First-principles data

* Si vacancy near the SiO<sub>2</sub>/Si<sub>0.75</sub>Ge<sub>0.25</sub>(110) interface (Si<sub>0.75</sub>Ge<sub>0.25</sub> strained to Si), 2.9 Å deep in Si<sub>0.75</sub>Ge<sub>0.25</sub>, measured from interface 1: HISS (remark: one site in one model; shallow levels aren't counted; includes a wider rearrangement of the stack; the carrier is trapped on other atoms nearby; its rebonding leaves an atom further out short of a bond) most stable defect charge state with the Fermi energy at the valence-band maximum of Si<sub>0.75</sub>Ge<sub>0.25</sub> 1 e, most stable defect charge when the Fermi energy is at the bottom of the Si<sub>0.75</sub>Ge<sub>0.25</sub> conduction band -2 e